formula & space group & case & functional & remark & result \\
\hline
monoclinic Cd₂SrBr₅Cl & #8 & - & r²SCAN & - & formation energy -1.64 eV/atom \\
cubic AlLaF₆ & #225 & - & GGA-PBEsol & - & shear modulus (Hill average) 32.66 GPa; Young's modulus (Hill average) 87.12 GPa; elastic constant C11 216.9 GPa; elastic constant C12 22.55 GPa; elastic constant C44 12.38 GPa \\
orthorhombic InTa₃C & #63 & - & r²SCAN & without LO-TO splitting & highest zone-center phonon 749 cm-1 \\
orthorhombic Sn₄SrSe₅ & #71 & -3% uniaxial strain along [010] & HSE06 & - & calculated band gap 0.36 eV \\
K2ZrTeO6 & Fm-3m & - & GGA-PBEsol & without LO-TO splitting & highest zone-center phonon 823 cm-1 \\
cubic ZnPt₆Sb & #225 & - & PET-OMat-S (machine-learned potential) & - & shear modulus (Hill average) 43.71 GPa; Young's modulus (Hill average) 122.0 GPa; elastic constant C11 223.5 GPa; elastic constant C12 179.1 GPa; elastic constant C44 68.59 GPa; Poisson's ratio (Hill average) 0.395 \\
tetragonal Zn₃GaCu₂ & #115 & on the lattice of Cu2GaAl3 & r²SCAN & - & calculated band gap 0.00 eV \\
mohite (dicopper tin trisulfide) & - & at 3 GPa & HSE06 & - & calculated smallest direct gap 0.852 eV \\